| Compound | Symmetry | Theory | Average volume per atom [A^3/atom] |
|---|---|---|---|
| tetragonal PtZnS$_{2}$ | P$\bar{4}$m2 | r2SCAN+rVV10 | 19 |
| monoclinic HfZn$_{2}$O$_{4}$ | Pc | r2SCAN | 11 |
| monoclinic MoNbO$_{2}$ | P2$_{1}$ | r2SCAN | 13 |
| tetragonal Fe$_{10}$ZnNa$_{9}$Se$_{12}$S$_{8}$ | I$\bar{4}$ | r2SCAN+rVV10 | 23 |